First-principles data

We ran revPBE on inyoite (CaB₃O₃(OH)₅·4H₂O) (remark: it relaxed far from the starting structure) and found that its E_form is -1.44 eV/atom.